Calculations on the recoil ejection of F from the surface of fluorinated monoclinic HfO2(001), with 7.6 bridging F per nm², then modified (added HF: 0.9 per nm²) (outermost F atom with 1 F-Hf bond to the surface, recoil along the outward surface normal, 1.06 nm² cell, 0 K) with DFT (r2SCAN) (remark: not checked against measurements) yield a vertical dissociation energy for removing a neutral fluorine atom at fixed geometry of 7.25 eV.